DFT results

ZnC (P-3m1, #164) by r2SCAN+rVV10 → density of states at the Fermi energy 0.14 per eV per atom
EuIrAl4Si2 (P4/mmm, #123) by r²SCAN → density of states at the Fermi energy 0.29 per eV per atom
YCoCuGe2 (I-4m2, #119) by r²SCAN → density of states at the Fermi energy 0.30 per eV per atom
Cu6Au8Ga (R-3, #148) by r²SCAN → density of states at the Fermi energy 0.29 per eV per atom
MgPtCu2 (I-4m2, #119) by r²SCAN → density of states at the Fermi energy 0.25 per eV per atom
Ni2PtP (Cmcm, #63) by r²SCAN → density of states at the Fermi energy 0.38 per eV per atom
V2GaC (R3m, #160) by r²SCAN → density of states at the Fermi energy 0.56 per eV per atom
La3HfSb5 (P6_3/mcm, #193) by r2SCAN+rVV10 → density of states at the Fermi energy 0.31 per eV per atom
Al (Im-3m) by r²SCAN → density of states at the Fermi energy 0.39 per eV per atom
Fe5Co (Cmmm) by r²SCAN → density of states at the Fermi energy 0.54 per eV per atom
Sc3OsC4 (C2/m, #12) by r²SCAN → density of states at the Fermi energy 0.21 per eV per atom
TiCuGe (P-62m) by r²SCAN → density of states at the Fermi energy 0.058 per eV per atom
La4IrAg3 (P4/mmm) by r²SCAN → density of states at the Fermi energy 0.85 per eV per atom
La4InGe (C2/c, #15) by r²SCAN → density of states at the Fermi energy 0.80 per eV per atom
Fe4Ni15Cu (P4/mmm, #123) by r²SCAN → density of states at the Fermi energy 0.62 per eV per atom
BaMg2Sn4 (Immm) by r²SCAN → density of states at the Fermi energy 0.26 per eV per atom
ordered Hf0.5Zr0.5AsSe (Imm2, #44) by r²SCAN → density of states at the Fermi energy 0.14 per eV per atom
Sc3Zr2Zn (P4/mmm) by r²SCAN → density of states at the Fermi energy 0.83 per eV per atom
Ni6RhZn (P4/mmm, #123) by r²SCAN → density of states at the Fermi energy 0.73 per eV per atom
Co4As3S5 (R3, #146) by r²SCAN → density of states at the Fermi energy 0.28 per eV per atom
MnAu4In (P4/mmm, #123) by r²SCAN → density of states at the Fermi energy 0.29 per eV per atom
BaIr2GeAs (I4mm, #107) by r²SCAN → density of states at the Fermi energy 0.40 per eV per atom
Pd6Sn2Te (P-62m, #189) by r²SCAN → density of states at the Fermi energy 0.33 per eV per atom
La2AgAu (Pmc2_1, #26) by r²SCAN → density of states at the Fermi energy 0.62 per eV per atom
PuRuSi (Pnma, #62) by r²SCAN → density of states at the Fermi energy 0.64 per eV per atom
Ag2RhGa (P4/mmm, #123) by r²SCAN → density of states at the Fermi energy 0.21 per eV per atom
Sc2HfNi9 (P6_3/mmc, #194) by r²SCAN → density of states at the Fermi energy 0.83 per eV per atom
LaRuGa6 (P4/mmm, #123) by r²SCAN → density of states at the Fermi energy 0.41 per eV per atom
La2Co2Ge2N (C2/m) by r²SCAN → density of states at the Fermi energy 0.42 per eV per atom
MgCoNi (Imma, #74) by r²SCAN → density of states at the Fermi energy 0.52 per eV per atom
Ni5Pt2Zn2 (P-1) by r²SCAN → density of states at the Fermi energy 0.76 per eV per atom
Pd4Au3Zn2 (C2/m, #12) by r²SCAN → density of states at the Fermi energy 0.27 per eV per atom